DFT results

HISS gives an interstitial Au atom in low quartz (silica) (spin magnetic moments of 1 and 0 μB in charge states +2 and +1, respectively) a ΔQ (+2/+1) of 3.26 amu^½ Å and a largest shift in atomic position between the relaxed +2 and +1 charge states of 0.31 Å.
ωB97M-V/SMD//B3LYP-D4 predicts that the aqueous cleavage of the Ti-N bond of Ti(OH)3-NHTi(OH)3 (a cluster model of the oxidised surface of a nitride of Ti) by HO2⁻ (keeping its O-O bond) (3 further explicit waters, etchant at 1 mol/L, a path on which the metal first binds the new group) (remark: this method missed its lab check; includes the metal's uptake of water; the metal may hold too few waters; forms with a further bridge, which can be much lower, were left out) has an electronic energy of the reactant complex relative to the isolated reactants of -136.3 kJ/mol, a relative electronic energy of TS1 (Ti–O bond forming, separated reactants = 0) of -114.0 kJ/mol, an electronic energy of intermediate I1 (bond retained, non-aqua ligand newly attached to the metal) measured from the separated-reactant limit of -133.9 kJ/mol, an electronic energy of TS2 (2 H transfers) relative to the separated reactants of -106.0 kJ/mol, an electronic energy ΔE of intermediate 2 measured from the isolated reactants, with the bond retained and a new non-aqua ligand on the metal of -142.1 kJ/mol and an electronic energy of the titanium–nitrogen bond cleavage transition state (TS3) referenced to the infinitely separated reactants of -118.1 kJ/mol.
HSE06 on r²SCAN geometries gives a Ga atom (bonded to 5 O; 3.62 Å from the defect) at an O vacancy (charge +2; the missing O was bonded to 3 In; nearest metals In at 2.6 Å, In at 2.6 Å, In at 2.7 Å, In at 3.1 Å and In at 3.5 Å) in amorphous oxide with a metal composition of In:Ga:Zn = 3:1:1 (remark: such values missed their lab check; a learned potential made the glass) a ⁷¹Ga quadrupolar coupling constant C_Q of -6.1 MHz.
HSE06 on r²SCAN geometries predicts that an In atom (bonded to 5 O at 2.07 to 2.21 Å) in glassy InGaZnO4 (sample 1, generated by quenching, no defect introduced) (remark: such values missed their lab check, which had only other elements; a learned potential made the glass; the sign means little, as η is near 1) has a ¹¹⁵In NMR quadrupolar coupling parameter C_Q of -172 MHz.
ωB97M-V/SMD//B3LYP-D4 gives acidic Si–O hydrolysis by H3O⁺(aq) in borosilicate glass modeled as the SiF3–OB(OH)2 cluster (explicit solvation by 3 further H2O, 1 mol dm⁻³ etchant, by an associative mechanism) (remark: this method missed its lab check; no saddle was found, so a constrained structure stands in for it; probably too high, as the hydronium must stay beside the bond) an activation free energy from the separated reactants to the first transition state (Si–O bond formation) at 25 °C of 44.8 kJ/mol.
HSE06 on r²SCAN+rVV10 geometries gives a free-standing (-111) film of 4 cation layers cut from monoclinic (P21/c) HfO2 (bare) (remark: this method missed its lab check; the k-mesh can miss a band edge) an E_vac − E_VBM(bulk) averaged over both surfaces of 7.97 eV.
r²SCAN+rVV10 gives the band of the Si-H stretch of SiH bonded to three Si (3 modes per cell) at the reacting site after the step Si-H* + MoO2Cl2 → Si-MoO2Cl* + HCl on Si(111), with one H on each top Si atom (1.2 nm² cell) (remark: not checked against measurements; this method's intensities are noisy on Si and Ge, and weak ones by twofold or more; the product may have lower forms) an infrared band strength per cell for out-of-plane polarisation of 14 km/mol.
PBEsol ΔSCF on r²SCAN geometries gives an interstitial H atom complexed with an interstitial H atom in ordered Hf0.5Zr0.5O2 (No. 7) (polar orthorhombic phase, Hf and Zr in alternate (001) planes, charge -2, atom: Hf with 1 H at 2.02 Å and 7 O at 2.06 to 2.26 Å, 2.0 Å from the defect) (remark: such values missed their lab check, which had only other elements; the frozen core may make Hf's shifts 10 to 20% too large) a Hf 4f BE shift vs. pristine crystal of -0.56 eV.
r²SCAN + a Boltzmann size-effect model predicts that LuPdIn (No. 189) (monocrystalline with (10-11) top facet, current flow in the plane of that facet and normal to [-12-10], zero surface specularity) (remark: not checked against measurements; its bulk resistivity comes from a calculation that missed its lab check; the phonons aren't converged) has a 295 K resistivity of a 5 nm-thick film of 79.1 μΩ cm, a 295 K resistivity of a 10 nm-thick film of 63.0 μΩ cm and a 295 K resistivity of a 20 nm-thick film of 55.3 μΩ cm.
HSE06 (partly with r²SCAN force constants) + T-matrix and Boltzmann transport gives Ir on Ga's site in wurtzite GaN (P63mc) (charge +2, no free-carrier scattering, 1e20 defects/cm³, averaged over directions) (remark: the same calculation in r2SCAN missed its lab check on dopants that give free carriers; the defect's scattering is probably a little low; from a small supercell, whose images affect the defect strongly) a κ_lat at room temperature with boundary scattering (L = 20 nm) of 15.3 W/(m·K), a κ_lat at room temperature with boundary scattering (L = 100 nm) of 29.6 W/(m·K) and a κ_lat at room temperature with boundary scattering (L = 1000 nm) of 47.8 W/(m·K).
r²SCAN on HSE06 geometries gives a N-on-O substitution in theta-alumina (No. 12) (charge +2, spin 1/2, on the O site with 3 Al at a mean 1.83 Å, about C1 symmetry, nucleus: O with 4 Al at 1.81 to 2.10 Å, 3.01 Å from the atom with the most spin) (remark: in a test radical the isotropic part was over 25% off the all-electron value) an isotropic hyperfine parameter a for ¹⁷O of -4.23 MHz and an electron–nuclear dipolar coupling constant T for ¹⁷O (A∥ = A_iso + 2T) of -2.49 MHz.
LC-ωPBE-D3(BJ)/SMD//B3LYP-D4 with no outer waters predicts that the ligand exchange [Si(C2HO4)(OH)3(H2O)] + C2H2O4 → [Si(C2O4)2(H2O)2] + 2 H2O in water (ligand, in any protonation state: oxalate) (remark: not checked against measurements, and ωB97M-V/SMD's mean absolute error on binding constants is 8.1 log units) has a log10 equilibrium constant (25 °C) of 2.4.
PBEsol (partly with r²SCAN force constants) + T-matrix and Boltzmann transport gives an interstitial C atom in zinc-blende boron phosphide (No. 216) (q = +1, 1 unpaired spin, defect density 1e20 cm⁻³, without phonon-carrier scattering) (remark: the same calculation in r2SCAN missed its lab check on dopants that give free carriers; leaves out scattering by the defect's spin or reorientation; from a small supercell, whose images affect the defect strongly) a κ_lat at room temperature with boundary scattering (L = 20 nm) of 26.0 W/(m·K), a κ_lat at room temperature with boundary scattering (L = 100 nm) of 56.1 W/(m·K) and a κ_lat at room temperature with boundary scattering (L = 1000 nm) of 95.9 W/(m·K).
DFT-r2SCAN gives an O atom (bonded to 4 In at 2.14 to 2.28 Å) in amorphous oxide with a metal composition of In:Ga:Zn = 10:1:1 (sample 4, generated by quenching, no defect introduced) (remark: such values missed their lab check; a learned potential made the glass) a ¹⁷O quadrupolar coupling constant C_Q of -2.30 MHz and an EFG asymmetry parameter η of 0.39.
DFT-r2SCAN gives zirconium in place of an titanium atom in amorphous TiN (averaged over the different sites) (remark: not checked against measurements; a learned potential made the glass; sites were chosen for an easy hop of the host's atom) a defect-pair binding energy with a neighbouring V_Ti (positive: attractive, negative: repulsive) of 0.13 eV, an Em into a neighbouring V_Ti of 1.51 eV and a vacancy-hop activation energy relative to Ti self-diffusion (migration barrier difference minus binding energy) of 0.01 eV.
r²SCAN on r²SCAN+rVV10 geometries predicts that a surface W atom (bonded to H and 10 W; level with the adsorbate-free surface's top heavy atom; one of 2 alike) beside intact adsorbed HfCp(NMe2)3 on bare (110)-oriented tungsten surface (surface coverage 0.88 nm⁻²) has a Bader atomic charge q(W) in the electronic ground state of -0.01 e and a final-state partial charge on W from Bader analysis, including the charge of the core hole of -0.58 e.
ωB97M-V/SMD//B3LYP-D4 with no outer waters predicts that the aqueous conversion of [Fe(C2H4O7P2)(H2O)4]²⁻ (octahedral, quintet, ligand bound by 2 phosphoryl O, protonated at alcohol O) to [Fe(C2H5O7P2)(OH)(H2O)2]²⁻ (trigonal bipyramidal, quintet, ligand bound by 2 phosphoryl O, protonated at alcohol O and phosphoryl O) (balanced by liquid water; ligand, in any protonation state: 1-hydroxyethane-1,1-diphosphonate) (remark: not checked against measurements) has a standard free energy change ΔG° at 25 °C of 7.3 kJ/mol.
PBE0-D3(BJ)//ωB97X-D3(BJ) predicts that the gas-phase dissociative ionization e⁻ + InCl2(OMe) → InCl2⁺ + OCH3 + 2 e⁻ (remark: not checked against measurements) has a thermodynamic threshold (T = 0 K) of 10.78 eV.
rev-vdW-DF2 gives the reaction Ru(dmbd)(CO)* → Ru(CO)* + dmbd* on Ru(10-15) (dmbd: 2,3-dimethylbutadiene) (remark: this method puts whole depositions too far uphill) a reaction energy at infinite separation of the adsorbed species of -0.27 eV.
DFT-HSE06 predicts that oxygen vacancy near the a-Al2O3/a-InGaZn4O7 interface (3-coordinated site (all Al) in amorphous Al2O3, 3.0 Å away from interface 1) (remark: one site in one model; one charge is only metastable; includes a wider rearrangement of the stack; not converged with the cell's size; this method missed its lab check) has a (+1/0) charge transition level above the a-InGaZn4O7 VBM of 2.57 eV, an E_CBM(a-InGaZn4O7) − ε(+1/0) of -0.10 eV, a (+1/0) charge transition level above the a-Al2O3 VBM of 2.59 eV and an E_CBM(a-Al2O3) − ε(+1/0) of 2.85 eV.
r²SCAN-D4/SMD//B3LYP-D4 with no outer waters and a literature proton hydration energy predicts that the acid dissociation C4H5O6⁻ ⇌ C4H4O6²⁻ + H⁺ in aqueous solution (ligand, in any protonation state: L-tartrate) (remark: the same calculation in ωB97M-V/SMD missed its lab check; the method's mean absolute error on like measurements is 3.4 log units) has a pKa (25 °C) of 5.2.
DFT-PBEsol predicts that a Nb-on-Ni substitution in B2 nickel monoaluminide (No. 221) (remark: not checked against measurements) has a ΔEf at a hydrostatic volume change ΔV/V0 = -1.5% of 192 meV, a ΔEf at a hydrostatic volume change ΔV/V0 = +1.5% of -185 meV, a formation energy shift under -2% in-plane biaxial strain on (001) of 82 meV, a formation energy shift under +2% in-plane biaxial strain on (001) of -256 meV, a ΔE^f (σ ∥ [100], ε = -1%) of 17 meV and a ΔE^f (σ ∥ [100], ε = +1%) of -36 meV.
optB88-vdW//r²SCAN+rVV10 predicts that the reaction Hf(NMe2)4 → C8H23HfN4* + H* (by C-H scission; Hf(NMe2)4 = tetrakis(dimethylamido)hafnium) at a full inhibitor layer of bis(dimethylamino)dimethylsilane (bound by SiMe2(NMe2)2 → SiC6H17N2* + ½ H2; 2.0 per nm²), less one molecule per cell, on Mo (110), bare (supercell area of 1.54 nm²) (remark: not checked against measurements; an unconfirmed saddle; the inhibitors move aside, over an unknown barrier) has an energy of the transition state with respect to the separated reactants of -0.57 eV, a transition-state energy relative to the adsorbed state of 0.72 eV and a shift of the transition-state energy by the inhibitor, inhibited less uninhibited surface, each at its best site of 2.20 eV.
ωB97M-V/C-PCM//B3LYP-D4 gives the aqueous cleavage of the Si-O bond of Si(OH)3-OAs(OH)2 (a cluster model of arsenic-doped oxide) by HF with H3O⁺ (3 further explicit waters, etchant at 1 mol/L, its parts already together, associative path) (remark: this method missed its lab check) an overall free-energy barrier ΔG‡ (25 °C, largest climb from the reactants or any earlier minimum) of 52.2 kJ/mol and a log10(k_Eyring/s⁻¹) per bond at 25 °C with 1 mol/L pre-associated etchant of 3.6.
transition-state theory on r²SCAN+rVV10 gives the reaction N-H* + MoO2Cl2 → N-MoO2Cl* + HCl at a full inhibitor layer of methanesulfonic acid (bound by MeSO3H + NH2* → CH3SO3* + NH3; 3.4 per nm²) on amorphous Si3N4 with 4.3 NH2 and 4.3 NH per nm² (1.16 nm² cell, gas at 10 Pa) (remark: not checked against measurements; its edge-sharing tetrahedra may be unusually reactive; one patch of a glass that a learned potential made; the slab has a lower form; with estimated vibrations) an Arrhenius activation energy Ea with the adsorbed state as initial state, T = 400 °C of 1.71 eV, a log10 of the pre-exponential factor for the reaction from the adsorbed state in s⁻¹ at 400 °C of 13.2, a log10 of the first-order rate constant for reaction of the adsorbed species, in s⁻¹, at 400 °C of 0.4, a log10 of the back-reaction rate constant in s⁻¹ at 400 °C of 6.1 and a log10 of the reactive sticking coefficient at 400 °C of -11.3.
binary-encounter-Bethe (BEB) theory on Hartree-Fock orbitals with an ωB97M-V threshold predicts that gaseous MnMe(CO) (name: carbonyl(methyl)manganese) (remark: not checked against measurements; Hartree-Fock's electronic state may differ from DFT's; a structure keeps a stray imaginary mode) has a total ionisation cross section σ_ion for 8 eV electrons of 0.114 Å², a total ionisation cross section σ_ion for 10 eV electrons of 0.362 Å², a total ionisation cross section σ_ion for 12 eV electrons of 0.776 Å², a total ionisation cross section σ_ion for 15 eV electrons of 1.51 Å², a total ionisation cross section σ_ion for 20 eV electrons of 3.33 Å² and a total ionisation cross section σ_ion for 30 eV electrons of 6.11 Å².
PBE0-D3(BJ)//ωB97X-D3(BJ) gives the electron-impact fragmentation of TiCl(OH)2 gas into the positive ion TiCl(OH)⁺ and the negative ion OH⁻ (remark: not checked against measurements) a thermodynamic threshold (T = 0 K) of 10.75 eV.
optB88-vdW//rev-vdW-DF2 gives the reaction Ir(MeCp)(cod)* + O* → Ir(MeCp)* + cyclo[CH(O)CH2CH2CHCHCH2CH2CH]* on Ir(111) (cod: 1,5-cyclooctadiene) (remark: this method puts whole depositions too far uphill) a reaction energy at infinite separation of the adsorbed species of -1.79 eV.
harmonic transition-state theory on rev-vdW-DF2 predicts that the reaction SiI3OC(CH3)(CHC(CH3)(O))* → SiI2OC(CH3)(CHC(CH3)(O))* + I* on Si-terminated IrSi(011) (axes b < a < c) (remark: this method missed its lab check on barriers; the barrier may be too low, as DFT didn't follow the whole path) has a log10 of the site-normalized backward rate constant in s⁻¹ at unit coverages, 300 °C of -5.5 and a log10 of the reaction probability per gas-surface collision at 300 °C of 0.0.
transition-state theory on optB88-vdW//r²SCAN+rVV10 (no better than guessing on published processes) gives the initial uptake of HfI4 with no inhibitor on bare Cu(111) as against amorphous Al2O3 with 7.2 × 10¹⁴ OH/cm² (precursor pressure of 10 Pa) (remark: r2SCAN+rVV10 missed its lab check on sticking probabilities; first steps on ideal surfaces, not a film's selectivity; one patch of a glass that a learned potential made; the slab has a lower form; this approach missed its lab check on selectivity; uptake on Al2O3 may be too high; uptake on Cu(111) may be too high) a base-10 logarithm of the uptake rate on Cu(111) relative to Al2O3 at 150 °C of 0.0, a base-10 logarithm of the uptake rate on Cu(111) relative to Al2O3 at 250 °C of 0.0 and a base-10 logarithm of the uptake rate on Cu(111) relative to Al2O3 at 350 °C of -0.8.
DFT-HSE06 gives substitutional Zn on the Sn site in freestanding SnO monolayer (remark: not checked against measurements) a formation energy when neutral (from hcp Zn and α-Sn) of 0.05 eV.
ωB97M-V//ωB97X-D3(BJ) predicts that gaseous B(OH2)⁻ (in loosely held pieces, anion of: aquaboron) has a spin multiplicity of the ground state of 1.